{"formula": "tetragonal ZrCuSiAs", "sg": "P4/nmm", "case": "(1 0 0) facet, 9.1 Å film", "xc": "PET-OMat-S (machine-learned potential)", "surface formation energy [J/m^2]": 1.57}